Computed values

formula, symmetry, functional, result
tetragonal CoNa3O2, P42/mnm, r2SCAN, mean Bader charge on sodium atoms 0.84 e; mean Bader charge on cobalt atoms 0.25 e; mean Bader charge on oxygen atoms -1.39 e
orthorhombic Al10Mn2Zr, Cmcm, r2SCAN, mean Bader charge on manganese atoms -3.28 e; mean Bader charge on aluminum atoms 0.52 e
tetragonal AmNaO12Sr2Ti4, P-42m, r2SCAN, mean Bader charge on sodium atoms 0.90 e; mean Bader charge on strontium atoms 1.62 e; mean Bader charge on americium atoms 2.13 e; mean Bader charge on titanium atoms 2.34 e; mean Bader charge on oxygen atoms -1.30 e
trigonal CeGeI2La, P3m1, r2SCAN+rVV10, mean Bader charge on lanthanum atoms 1.64 e; mean Bader charge on cerium atoms 1.61 e; mean Bader charge on germanium atoms -1.89 e; mean Bader charge on iodine atoms -0.68 e
Pd2ZnAl8, C2/m, r2SCAN, mean Bader charge on palladium atoms -3.23 e
monoclinic Na2PuTe4U, P2/m, r2SCAN+rVV10, mean Bader charge on sodium atoms 0.85 e; mean Bader charge on uranium atoms 1.73 e; mean Bader charge on plutonium atoms 1.57 e; mean Bader charge on tellurium atoms -1.25 e
CoPdTe6, P-1, r2SCAN, mean Bader charge on cobalt atoms 0.13 e; mean Bader charge on palladium atoms -0.15 e; mean Bader charge on tellurium atoms 0.00 e
orthorhombic Cr2FeNi, Cmm2, r2SCAN, mean Bader charge on chromium atoms 0.18 e; mean Bader charge on iron atoms 0.04 e; mean Bader charge on nickel atoms -0.41 e
triclinic C7H5Cl2N3, P-1, r2SCAN+rVV10, mean Bader charge on hydrogen atoms 0.18 e
trigonal Br6LiOsRb, P312, r2SCAN+rVV10, mean Bader charge on rubidium atoms 0.87 e; mean Bader charge on lithium atoms 0.90 e; mean Bader charge on osmium atoms 1.17 e; mean Bader charge on bromine atoms -0.49 e
C9H6O2, P-1, r2SCAN+rVV10, mean Bader charge on hydrogen atoms 0.18 e
tetragonal Co4GeNi15, P4/mmm, r2SCAN, mean Bader charge on cobalt atoms 0.24 e; mean Bader charge on nickel atoms -0.08 e; mean Bader charge on germanium atoms 0.17 e
tetragonal LaMgY2, P4mm, r2SCAN, mean Bader charge on lanthanum atoms 0.24 e; mean Bader charge on yttrium atoms 0.34 e; mean Bader charge on magnesium atoms -0.77 e
orthorhombic Ac2CeCuS5, Cmc21, r2SCAN, mean Bader charge on cerium atoms 1.84 e; mean Bader charge on copper atoms 0.42 e; mean Bader charge on actinium atoms 2.07 e; mean Bader charge on sulfur atoms -1.28 e
HfTi4Al, Cmmm, r2SCAN, mean Bader charge on hafnium atoms -0.14 e
orthorhombic CuNpS5Sr2, Cmc21, r2SCAN, mean Bader charge on strontium atoms 1.55 e; mean Bader charge on copper atoms 0.54 e; mean Bader charge on neptunium atoms 1.99 e; mean Bader charge on sulfur atoms -1.13 e
triclinic C20H14I2N4O2, P-1, r2SCAN+rVV10, mean Bader charge on hydrogen atoms 0.12 e
orthorhombic C18H10FeN6Ni, Pnnm, r2SCAN+rVV10, mean Bader charge on hydrogen atoms 0.10 e
trigonal CsNa8Rb3, P3m1, r2SCAN, mean Bader charge on sodium atoms -0.21 e
orthorhombic ScY3, Pmm2, r2SCAN, mean Bader charge on scandium atoms -0.37 e
orthorhombic CeIn2Pd3, Pnma, r2SCAN, mean Bader charge on cerium atoms 1.52 e; mean Bader charge on palladium atoms -0.74 e; mean Bader charge on indium atoms 0.36 e
MnNi2Pd8, C2/m, r2SCAN, mean Bader charge on manganese atoms 0.96 e; mean Bader charge on nickel atoms 0.37 e; mean Bader charge on palladium atoms -0.21 e
tetragonal AuCs2O2, I4/mmm, r2SCAN+rVV10, mean Bader charge on cesium atoms 0.83 e; mean Bader charge on gold atoms 0.38 e; mean Bader charge on oxygen atoms -1.02 e
triclinic C15H7NO3S, P-1, r2SCAN+rVV10, mean Bader charge on hydrogen atoms 0.11 e